Relaxed structures from a DFT study of Re on Si's site in SiGe (F-43m); an ordered alloy

They can include metastable forms, forms that only their symmetry keeps from distorting, and reference structures, such as a clean host or a free molecule. Many lattices were held, and may come from another functional. Learned potentials proposed many of the starting structures, and made any amorphous part.

A supercell with the defect (108 Ge, 1 Re and 107 Si atoms, net moment 1 μB), relaxed in HSE06:
216
Lattice="-0.0001 0 -16.6403 16.6402 0 0.0001 0 -16.6402 0" pbc="T T T"
Ge 16.635 -16.638 -16.637
Ge 2.782 -13.871 -16.636
Ge 13.855 -13.864 -16.63
Ge 0.001 -11.089 -16.636
Ge 2.773 -2.777 -16.637
Ge 8.322 -2.775 -16.639
Ge 5.558 -0.004 -16.632
Si 1.387 -15.254 -15.254
Si 4.162 -12.481 -15.252
Si 9.706 -12.479 -15.253
Si 15.254 -12.481 -15.253
Si 1.388 -9.705 -15.251
Si 6.933 -9.707 -15.254
Si 12.481 -9.707 -15.253
Si 4.16 -6.932 -15.253
Si 9.707 -6.933 -15.253
Si 15.254 -6.934 -15.253
Si 1.386 -4.161 -15.252
Si 6.933 -4.16 -15.254
Si 12.481 -4.16 -15.254
Si 4.16 -1.386 -15.254
Si 9.707 -1.387 -15.253
Si 15.253 -1.386 -15.252
Si 6.938 -15.251 -15.25
Si 12.475 -15.257 -15.249
Ge 0.001 -13.868 -13.867
Ge 5.549 -13.867 -13.865
Ge 11.091 -13.865 -13.865
Ge 2.774 -11.094 -13.866
Ge 8.319 -11.093 -13.866
Ge 13.867 -11.092 -13.867
Ge 0 -8.319 -13.865
Ge 5.546 -8.32 -13.867
Ge 11.094 -8.32 -13.866
Ge 2.773 -5.547 -13.867
Ge 8.32 -5.547 -13.867
Ge 13.867 -5.547 -13.867
Ge 0.001 -2.774 -13.867
Ge 5.547 -2.774 -13.868
Ge 11.095 -2.774 -13.867
Ge 2.773 0 -13.868
Ge 8.322 -0.002 -13.866
Ge 13.866 -0.001 -13.865
Si 4.16 -15.254 -12.48
Si 9.706 -15.254 -12.481
Si 15.253 -15.254 -12.48
Si 1.387 -12.48 -12.48
Si 6.933 -12.48 -12.479
Si 12.48 -12.48 -12.481
Si 4.16 -9.706 -12.48
Si 9.707 -9.707 -12.48
Si 15.254 -9.706 -12.48
Si 1.387 -6.933 -12.481
Si 6.933 -6.933 -12.48
Si 12.48 -6.933 -12.48
Si 4.16 -4.161 -12.481
Si 9.707 -4.16 -12.481
Si 15.254 -4.16 -12.481
Si 1.387 -1.387 -12.48
Si 6.934 -1.387 -12.482
Si 12.48 -1.387 -12.48
Ge 2.773 -13.867 -11.094
Ge 8.323 -13.865 -11.096
Ge 13.865 -13.866 -11.096
Ge 0 -11.094 -11.093
Ge 5.546 -11.093 -11.093
Ge 11.095 -11.093 -11.094
Ge 2.773 -8.319 -11.095
Ge 8.32 -8.32 -11.094
Ge 13.867 -8.32 -11.093
Ge 0 -5.548 -11.095
Ge 5.546 -5.547 -11.093
Ge 11.093 -5.547 -11.094
Ge 2.774 -2.774 -11.095
Ge 8.319 -2.774 -11.095
Ge 13.868 -2.774 -11.093
Ge 0.001 0 -11.094
Ge 5.548 -0.001 -11.095
Ge 11.09 -0.002 -11.097
Si 1.386 -15.253 -9.707
Si 6.939 -15.257 -9.712
Si 12.472 -15.25 -9.714
Si 4.16 -12.481 -9.706
Si 9.708 -12.479 -9.708
Si 15.252 -12.481 -9.708
Si 1.386 -9.705 -9.709
Si 6.933 -9.707 -9.707
Si 12.481 -9.707 -9.707
Si 4.16 -6.934 -9.707
Si 9.707 -6.933 -9.707
Si 15.254 -6.933 -9.707
Si 1.388 -4.162 -9.709
Si 6.933 -4.16 -9.707
Si 12.48 -4.16 -9.707
Si 4.162 -1.387 -9.709
Si 9.706 -1.388 -9.708
Si 15.253 -1.386 -9.707
Ge 2.781 -16.636 -8.326
Ge 5.561 -13.864 -8.329
Ge 11.092 -13.866 -8.321
Ge 16.633 -13.871 -8.324
Ge 2.772 -11.09 -8.325
Ge 8.322 -11.092 -8.322
Ge 13.867 -11.094 -8.319
Ge 0 -8.32 -8.32
Ge 5.546 -8.322 -8.32
Ge 11.095 -8.319 -8.321
Ge 2.774 -5.548 -8.32
Ge 8.318 -5.548 -8.321
Ge 13.868 -5.545 -8.321
Ge 0.001 -2.777 -8.324
Ge 5.546 -2.773 -8.319
Ge 11.092 -2.775 -8.322
Ge 8.321 -0.002 -8.321
Ge 13.851 -0.004 -8.333
Si 4.172 -15.257 -6.942
Si 9.707 -15.254 -6.934
Si 15.24 -15.252 -6.945
Si 1.373 -12.47 -6.945
Si 6.938 -12.48 -6.934
Si 12.479 -12.48 -6.934
Si 4.16 -9.709 -6.932
Si 9.708 -9.706 -6.934
Si 15.252 -9.705 -6.933
Si 1.387 -6.934 -6.934
Si 6.933 -6.935 -6.934
Si 12.48 -6.932 -6.934
Si 4.162 -4.162 -6.933
Si 9.706 -4.161 -6.934
Si 15.254 -4.159 -6.932
Si 1.404 -1.398 -6.946
Si 6.935 -1.388 -6.934
Si 12.476 -1.387 -6.935
Ge 2.787 -13.85 -5.561
Ge 16.627 -0.018 -5.566
Ge 8.322 -13.867 -5.546
Ge 13.865 -13.869 -5.548
Ge 5.559 -11.087 -5.549
Ge 11.093 -11.093 -5.548
Ge 16.634 -11.09 -5.545
Ge 2.773 -8.321 -5.546
Ge 8.322 -8.319 -5.548
Ge 13.865 -8.318 -5.547
Ge 0.001 -5.547 -5.546
Ge 5.549 -5.549 -5.546
Ge 11.091 -5.548 -5.549
Ge 2.781 -2.778 -5.544
Ge 8.321 -2.775 -5.547
Ge 13.856 -2.78 -5.549
Ge 5.549 0 -5.546
Ge 11.091 0 -5.547
Si 6.935 -15.254 -4.16
Si 12.478 -15.253 -4.161
Re 1.38 -15.249 -4.166
Si 4.172 -12.471 -4.152
Si 9.707 -12.479 -4.16
Si 15.241 -12.47 -4.165
Si 1.386 -9.707 -4.16
Si 6.938 -9.703 -4.157
Si 12.474 -9.701 -4.163
Si 4.16 -6.933 -4.16
Si 9.706 -6.933 -4.16
Si 15.253 -6.934 -4.16
Si 1.387 -4.159 -4.16
Si 6.938 -4.163 -4.162
Si 12.476 -4.164 -4.157
Si 4.169 -1.393 -4.164
Si 9.707 -1.387 -4.16
Si 15.243 -1.395 -4.154
Ge 13.864 -16.637 -2.773
Ge 5.549 -13.869 -2.771
Ge 11.092 -13.867 -2.774
Ge 16.628 -13.846 -2.758
Ge 2.78 -11.087 -2.775
Ge 8.321 -11.093 -2.771
Ge 13.852 -11.083 -2.771
Ge 0 -8.32 -2.774
Ge 5.548 -8.318 -2.772
Ge 11.091 -8.317 -2.772
Ge 2.773 -5.546 -2.774
Ge 8.322 -5.548 -2.771
Ge 13.866 -5.548 -2.773
Ge 5.557 -2.779 -2.77
Ge 11.092 -2.774 -2.772
Ge 16.636 -2.777 -2.774
Ge 2.777 -0.01 -2.766
Ge 8.322 0 -2.774
Si 4.169 -15.253 -1.38
Si 9.707 -15.254 -1.386
Si 15.244 -15.256 -1.378
Si 1.403 -12.469 -1.374
Si 6.935 -12.48 -1.385
Si 12.477 -12.479 -1.386
Si 4.162 -9.705 -1.386
Si 9.706 -9.705 -1.386
Si 15.254 -9.708 -1.388
Si 1.387 -6.933 -1.387
Si 6.934 -6.932 -1.386
Si 12.48 -6.935 -1.386
Si 4.16 -4.159 -1.387
Si 9.708 -4.161 -1.386
Si 15.253 -4.162 -1.387
Si 1.374 -1.396 -1.377
Si 6.937 -1.387 -1.386
Si 12.48 -1.387 -1.386
Ge 8.322 -13.867 0.002
Ge 5.546 -11.095 0
Ge 11.092 -11.092 0.002
Ge 2.774 -8.319 0.001
Ge 8.319 -8.319 0.001
Ge 13.868 -8.321 0.001
Ge 0.001 -5.547 0
Ge 5.546 -5.545 0.001
Ge 11.095 -5.547 0.001
Ge 13.869 -2.773 -0.001
Ge 11.092 -0.001 0.001
